Simulation summary

1. Ba3HfSn2O9 (P4/mmm), -2% biaxial strain in the (001) plane: PET-OMat-S (machine-learned potential) mean atomic volume 14 Å³/atom